Calculations on the gas-phase reaction MoCp2 + Si(NH2)(OSiH3)3 → MoH(NHSi(OSiH3)3)Cp2 (second reactant: a molecular model of an amino group on oxide; surface modeled: silicon oxynitride) with PW6B95-D3(BJ)//ωB97X-D3(BJ) (remark: not checked against measurements) yield an enthalpy barrier at 298 K with respect to the free reactants on the triplet potential energy surface of 121.7 kJ/mol. With optB86b-vdW on r2SCAN geometries, we obtain for La diffusion via vacancies in W2C in P-31m, No. 162 (substitutional on the W site, paired with a W vacancy, chemical potentials limited by the elemental phases or spontaneous vacancy formation, competing compounds neglected) (remark: the same calculation in r2SCAN missed its lab check; diffusion in real samples may be far faster) a diffusion activation energy at the equilibrium vacancy concentration under W-rich conditions of 3.69 eV and a diffusion activation energy at the equilibrium vacancy concentration under C-rich conditions of 3.61 eV. With PBEsol on r2SCAN geometries, we obtain for dissolved Co in Ag in Fm-3m (remark: the same calculation in r2SCAN missed its lab check on differences between solutes) an equilibrium activation energy for diffusion by the vacancy mechanism, relative to its most stable site of 1.84 eV. Calculations on Os in P6_3/mmc, No. 194 ((0001)[1-100] shear loading, all other σ_ij = 0) with r2SCAN meta-GGA yield a separation of the neighboring osmium atoms pulled apart most when sheared to 14% strain of 2.988 angstrom. Calculations on a Nb–Sc defect pair (Nb_{Hf}–Sc_{Hf}) in baddeleyite-type HfO2 (charge -1, spin 1/2, about C1 symmetry, nucleus: Sc with 7 O at 2.06 to 2.31 Å, part of the defect, 3.85 Å from the atom with the most spin) with PBEsol on HSE06 geometries (remark: not checked against measurements) yield a nuclear quadrupole coupling constant of ⁴⁵Sc of -8.41 MHz. Calculations on an O atom (bonded to 3 In and 1 Zn; 3.22 Å from the defect) at an O vacancy holding one H (charge -1; as H on metal; the missing O was bonded to 4 In; nearest metals In at 2.0 Å, In at 2.2 Å, In at 2.3 Å, In at 2.4 Å and Zn at 3.3 Å) in amorphous indium zinc oxide with an atomic In:Zn ratio of 5:1 with r2SCAN meta-GGA (remark: such values missed their lab check; a learned potential made the glass; it may ionize in a larger cell; metals trap two of the electrons, and in HSE06 such forms are almost never as stable as charge +1) yield a nuclear quadrupole coupling constant C_Q of ¹⁷O of 3.09 MHz and an asymmetry η_Q of the quadrupole coupling tensor of 0.13. With PBEsol on r2SCAN geometries, we obtain for Y migration by the vacancy mechanism in Nb4N3 in I4/mmm (on Nb's site, paired with a vacancy of Nb) (remark: not checked against measurements) an E_b(solute–vacancy), with E_b > 0 for attraction of 0.07 eV. Calculations on the reaction Ni(CH2CHCH2)(Cp)* → Ni(CH2CHCH)(Cp)* + H* on Ni-terminated δ-Ni2Si(100) (axes b < a < c) precovered with 7.6 H per nm² (1.05 nm² cell) with harmonic transition-state theory on RPBE//rev-vdW-DF2 (remark: the layer rearranges into a higher form than its reference, and a lower one may exist; an adsorbate's ring lies on the surface, and has nearly left its metal; the barrier may be too high, as the path starts above the reactants' lowest state; may be too fast, as any rise to the separated fragments isn't counted; the reactant is unbound in this method, so this means little) yield a log10(k_f/s⁻¹) at 200 °C of 2.4, a log10(k_f/s⁻¹) at 300 °C of 4.3 and a log10(k_f/s⁻¹) at 400 °C of 5.6.